DFT results

crystal	space group	system	theory	remark	result
RbLaS2	R-3m	at 600 K	r2SCAN+rVV10	-	frequency below which heat is carried in 100 nm grains (50%) 56 cm-1; frequency below which heat is carried in 100 nm grains (90%) 115 cm-1
Rb₆Si₁₀O₂₃	Amm2	-	DFT (r2SCAN)	signs depend on the cell's orientation	piezoelectric strain coefficient (d15) 3.1 pC/N; piezoelectric strain coefficient (d24) -0.8 pC/N; piezoelectric strain coefficient (d31) 0.8 pC/N; piezoelectric strain coefficient (d32) -0.8 pC/N; piezoelectric strain coefficient (d33) -0.8 pC/N
BiOF	Pnma	-	r2SCAN+rVV10	-	isochoric specific heat at 298 K 0.269 J/(g K)
CdZnSe₂	R3m	-	r2SCAN+rVV10 and r2SCAN	-	electron Frohlich coupling 0.375; electron polaron binding 10 meV; electron polaron mass 0.11 m_e; hole Frohlich coupling 0.879; hole polaron binding 25 meV; hole polaron mass 0.70 m_e